Calculated properties

[PBEsol on HSE06 geometries] BN (F-43m), interstitial B, charge +2, spin 1/2, about C3v symmetry (remark: this charge is never the stable one): net spin on all the B atoms = 0.73 electrons, net spin on all the N atoms = 0.27 electrons
[r2SCAN+rVV10] bare Si(100), with buckled dimers (p(2×2)), C atom (bonded to 2 H, O and C) of intact adsorbed EtOH, coverage 0.85 per nm²: bond length C-H = 1.09 Å, bond length C-O = 1.48 Å, bond length C-C = 1.50 Å, height above the adsorbate-free surface's top heavy atom = 1.5 Å
[r2SCAN+rVV10] polar orthorhombic (Pca21) HfO2 with 50% Zr on the cation sites, the dopants filling adjacent cation planes in turn, normal to the b axis, stress-free, Hf16Zr16O64 cell, lowest unconstrained path found for polarization reversal in 32 formula units: volume per cation site (at the transition state) = 33.20 Å³, calculated band gap (at the transition state) = 4.62 eV
[r2SCAN] a-InGaZnO (In:Ga:Zn = 1:1:4), Ga atom (bonded to 4 O; 3.73 Å from the defect) at an O vacancy holding one H (charge -1; as H on metal; the missing O was bonded to 1 In and 2 Zn; nearest metals Zn at 1.9 Å, Zn at 1.9 Å, In at 2.5 Å, Zn at 3.0 Å and Ga at 3.1 Å) (remark: not checked against measurements; a learned potential made the glass; metals trap two of the electrons, and in HSE06 such forms are almost never as stable as charge +1; includes a lasting rearrangement of the glass; without the cell's charged background, about 0.2 eV higher per unit of positive charge; with the core hole its sign may differ): initial-state Ga 1s binding-energy shift (relative to its element's mean in the defect-free film) = -0.09 eV, initial-state Ga 1s binding-energy shift (relative to the same atom without the defect) = -0.22 eV
[HSE06 ΔSCF on r2SCAN geometries] amorphous InGaZnO4, O atom (neighbours Ga at 1.89 Å (which has 4 O), Zn at 2.01 Å (4 O), Zn at 2.11 Å (4 O), In at 2.17 Å (5 O); 2.4 Å from the defect) at an O vacancy holding one H (charge +1; as H on metal; the missing O was bonded to 2 In and 1 Zn; nearest metals In at 2.1 Å, In at 2.1 Å, Zn at 2.3 Å, Ga at 2.9 Å and Zn at 3.1 Å) (remark: not checked against measurements; a learned potential made the glass; the structure isn't a minimum in HSE06; without the cell's charged background, about 0.2 eV higher per unit of positive charge): core-level O 1s binding-energy shift (relative to its element's mean in the defect-free film) = 0.65 eV
[RPBE on rescaled r2SCAN geometries] Mo (Im-3m), free-standing 0.18 nm thick (111) film, 2 atomic layers (remark: this method missed its lab check on elements' work functions; counted from a Fermi level inside its gap): work function = 4.28 eV
[r2SCAN] the Σ31 (651)[-111] symmetric tilt grain boundary in CsCl-type RuAl (remark: not checked against measurements): work of separation = 3.62 J/m²
[r2SCAN] Σ77 (8-23)[11-2] symmetric tilt grain boundary in CsCl-type RhAl (remark: not checked against measurements): grain boundary energy = 1.677 J/m², excess volume per area = 0.47 Å